Simulation summary

Pm-3m NdHg(110) on Pnma GeSe(001)
functional: r²SCAN+rVV10
shortest interfacial contact distance: 2.55 angstrom
interface dipole barrier: -0.56 eV